DFT results

Crystal  System  Functional  Remark  Result
Ga2O3 (amorphous)  Ga atom (bonded to 5 O; to 4 O without the defect; 3.35 Å from the defect) at an O vacancy (charge 0; the missing O was bonded to 3 Ga; nearest metals Ga at 1.2 Å, Ga at 1.9 Å, Ga at 2.5 Å, Ga at 3.3 Å and Ga at 3.4 Å)  r²SCAN  such values missed their lab check; a learned potential made the glass; includes a lasting rearrangement of the glass  ⁷¹Ga quadrupole coupling C_Q (eQV_zz/h) 8.4 MHz; EFG asymmetry parameter η 0.39
the gas-phase reaction BiI → Bi + I  -  PBE0-D3(BJ)  not checked against measurements; spin-orbit coupling is treated only roughly  bond-breaking enthalpy at 298 K 207.6 kJ/mol; ΔrS(298 K, 1 bar) 94 J/(mol K)
gaseous BMe2I⁺  doublet, cation of: iododimethylborane  ωB97X-D3(BJ)  -  zero point energy (ZPE) 2.084 eV
CH3CH2CH3 adsorbed on W(110)  -  optB88-vdW//rev-vdW-DF2  the same calculation in rev-vdW-DF2 missed its lab check on binding energies  harmonic ΔG_ads at 200 °C, 10 Pa 0.63 eV; harmonic ΔG_ads at 300 °C, 10 Pa 0.85 eV; harmonic ΔG_ads at 400 °C, 10 Pa 1.07 eV